clean Cu(111) surface, reaction [C4H9N]H* + RuO4 → [C4H9N]ORuO2(OH)* at a full inhibitor layer of butylamine (bound by BuNH2 → C4H10N* + ½ H2; 6.1 per nm²), 1.48 nm² cell, gas at 10 Pa by transition-state theory on r2SCAN+rVV10 (remark: not checked against measurements; an unconfirmed saddle; the adsorbed precursor is ionized, so this holds only at about one per cell; with estimated vibrations) → Arrhenius activation energy referenced to the adsorbed state at 250 °C 1.25 eV, log₁₀ of the Arrhenius prefactor for the surface reaction starting from the adsorbed state, in s⁻¹, at 250 °C 12.3, log10(k/s⁻¹) from the adsorbed state at 250 °C 0.3
a-Si₃N₄ with 4.3 NH₂/nm² and 4.3 NH/nm², reaction GeH4 → GeH3* + H* (with the H going to the surface's N, opening one of the surface's Si-N bonds), 1.16 nm² cell, gas at 10 Pa by transition-state theory on r2SCAN+rVV10 (remark: this method missed its lab check on sticking probabilities; its edge-sharing tetrahedra may be unusually reactive; one patch of a glass that a learned potential made; the slab has a lower form) → Arrhenius activation energy referenced to the adsorbed state at 250 °C 1.08 eV, log₁₀ of the Arrhenius prefactor for the surface reaction starting from the adsorbed state, in s⁻¹, at 250 °C 12.2, log10(k/s⁻¹) from the adsorbed state at 250 °C 1.8, log10 of the reverse rate constant in s⁻¹ at 250 °C 6.2, log10 of forward reaction events per site per second at 250 °C, disregarding the reverse reaction -6.2
clean W(110) surface, reaction MoF6 → MoF5* + F* at a full inhibitor layer of acetic acid (bound by AcOH → C2H3O2* + ½ H2; 7.4 per nm²), less one molecule per cell,, 1.48 nm² cell, gas at 10 Pa by transition-state theory on rev-vdW-DF2//r2SCAN+rVV10 (remark: not checked against measurements; each molecule is taken to wait as the bound ion; the adsorbed precursor is ionized, so this holds only at about one per cell; with estimated vibrations) → Arrhenius activation energy referenced to the adsorbed state at 400 °C 1.41 eV, log10(k/s⁻¹) from the adsorbed state at 400 °C 1.5, log10 of forward reaction events per site per second at 400 °C, disregarding the reverse reaction 0.9
clean Ru(0001) surface, reaction Ru(tmm)(CO)3 → C7H5O3Ru* + H* (by C-H scission; Ru(tmm)(CO)3 = tricarbonyl(trimethylenemethane)ruthenium) at a full inhibitor layer of pivalic acid (bound by tBuCOOH → C5H9O2* + ½ H2; 3.8 per nm²), less one molecule per cell,, 1.57 nm² cell, gas at 10 Pa by transition-state theory on r2SCAN+rVV10 (remark: not checked against measurements; from a constrained structure, not a true saddle; the inhibitors move aside, over an unknown barrier; the top may be a constrained point on the way into the layer; with estimated vibrations) → Arrhenius activation energy referenced to the adsorbed state at 250 °C 0.46 eV, log₁₀ of the Arrhenius prefactor for the surface reaction starting from the adsorbed state, in s⁻¹, at 250 °C 12.1, log10(k/s⁻¹) from the adsorbed state at 250 °C 7.6, log10 of the reverse rate constant in s⁻¹ at 250 °C 2.0, log10 γ (γ = reaction probability per collision) at 250 °C -5.6